Simulation summary

* MoAlGe (P3212): DFT-r2SCAN V/N 14.9 Å³ per atom
* Sr₃RhSn₃ (C2/m): DFT-r2SCAN V/N 30.4 Å³ per atom